Simulation summary

Within AMSET without the carriers' screening of phonons (r2SCAN's bands fitted to HSE06's, without spin-orbit coupling), KBaBiUO7 in #74 (temperature: 900, bands: hse06, carriers: electrons, doping: 19) is found to have a thermoelectric power from AMSET for 10¹⁹ electrons/cm³ at 900 K of -595 μV/K, an n-type PF_max at 900 K calculated with AMSET of 5.4 μW/(cm K²), a (S²σ)_max along the best-performing axis (n-type, T = 900 K, AMSET) of 16.1 μW/(cm K²), a best-to-worst-axis S²σ ratio at 900 K from AMSET, at the electron concentration that maximizes the best-axis S²σ of 164.8 and a peak dimensionless figure of merit for electron carriers at 900 K with an assumed phonon thermal conductivity κ_ph of 0.40.
Within AMSET without the carriers' screening of phonons (r2SCAN's bands fitted to HSE06's, with spin-orbit coupling), AgScSe2 in #156 (temperature: 900, bands: hse06, carriers: electrons, doping: 19) is found to have a thermoelectric power from AMSET for 10¹⁹ electrons/cm³ at 900 K of -552 μV/K, an n-type PF_max at 900 K calculated with AMSET of 16.0 μW/(cm K²), a (S²σ)_max along the best-performing axis (n-type, T = 900 K, AMSET) of 21.7 μW/(cm K²), a best-to-worst-axis S²σ ratio at 900 K from AMSET, at the electron concentration that maximizes the best-axis S²σ of 4.3 and a peak dimensionless figure of merit for electron carriers at 900 K with an assumed phonon thermal conductivity κ_ph of 0.90.